We ran DFT (PBE) on the (10-10) MoN surface (P6_3/mmc) (9.9 Å thick layer) and found that its near-Fermi-level density of states (DOS, window half-width ≈ 0.2 eV) is 0.523 states/eV per atom.